## diamond cubic Si [Fd-3m], Al on Si's site next to interstitial Co, charge 0, spin 1, about C3v symmetry, nucleus: Si with 4 Si at 2.34 to 2.39 Å and 1 Co at 2.47 Å, 2.47 Å from the atom with the most spin, mean of 3 alike
HSE06 results
remark: the isotropic part lacks core polarization
²⁹Si principal hyperfine coupling constant (smallest in magnitude): -4.29 MHz
middle principal silicon-29 HFC value by magnitude: -5.88 MHz
²⁹Si A-tensor eigenvalue of greatest magnitude: -6.70 MHz

## 4H-silicon carbide, Fe_Si defect, 4H polytype, charge -2, spin 2, on the hexagonal site of Si, about Cs symmetry, nucleus: Si with 4 C at 1.82 to 1.91 Å, 3.07 Å from the atom with the most spin, mean of 2 alike, the higher in isotropic coupling's size of 2 such
HSE06 results
remark: sensitive to the k-mesh; the isotropic part lacks core polarization
²⁹Si principal hyperfine coupling constant (smallest in magnitude): -3.39 MHz
middle principal silicon-29 HFC value by magnitude: -3.78 MHz
²⁹Si A-tensor eigenvalue of greatest magnitude: -5.29 MHz